Computed values

a test of r2SCAN's magnetic order (no splitting calculated) predicts that Ba₂Cu(PO₄)₂ (C2/m) has a mean altermagnetic spin-splitting energy calculated with the HSE06 hybrid functional of 0.000 eV. a study of an altermagnet's splitting in HSE06 (with r2SCAN+U+rVV10's k-mesh correction) gives WIBr₂ (Cmcm) a mean altermagnetic spin-splitting energy calculated with the HSE06 hybrid functional of 0.011 eV. a test of r2SCAN+rVV10's magnetic order (no splitting calculated) predicts that AgSb₂F₁₂ (silver(II) hexafluoroantimonate) (P1̄) has a mean altermagnetic spin-splitting energy calculated with the HSE06 hybrid functional of 0.000 eV. a test of r2SCAN's magnetic order (no splitting calculated) gives CaCu₂O₃ (Pmmn) a mean altermagnetic spin-splitting energy calculated with the HSE06 hybrid functional of 0.000 eV.